Calculated properties

crystal & space group & case & theory & result \\
\hline
TiNbAlC & P-3m1 & +1.5% biaxial strain in the (0001) plane & SCAN & near-Fermi-level density of states (DOS, window half-width ≈ 0.2 eV) 0.303 states/eV per atom \\
Cr$_3$Mn$_3$Ir$_2$ & P-6m2, No. 187 & - & RPBE & near-Fermi-level density of states (DOS, window half-width ≈ 0.2 eV) 1.188 states/eV per atom \\
YB6 & Pm-3m & - & GGA-PBEsol & near-Fermi-level density of states (DOS, window half-width ≈ 0.2 eV) 0.123 states/eV per atom \\
HfZr$_2$Ni$_3$Al$_3$ & Amm2, No. 38 & (001) in-plane biaxial strain of +0.75% & GGA-PBEsol & near-Fermi-level density of states (DOS, window half-width ≈ 0.2 eV) 0.484 states/eV per atom; energy relative to the unstrained structure 1.443 meV/atom; ⟨σ$_∥$⟩ (tension positive) 1.850 GPa \\